Computed values

compound  case  theory  remark  ¹¹⁵In NMR quadrupolar coupling parameter C_Q [MHz]
low-density a-InGaZnO4 model with ρ = 5.53 g·cm⁻³  In atom (bonded to 6 O; 2.89 Å from the defect) at an O vacancy (charge 0; the missing O was bonded to 2 In, 1 Ga and 1 Zn; nearest metals Ga at 1.4 Å, Zn at 1.6 Å, In at 2.5 Å, In at 2.9 Å and Ga at 3.1 Å)  LAK on r2SCAN geometries  such values missed their lab check, which had only other elements; a learned potential made the glass  237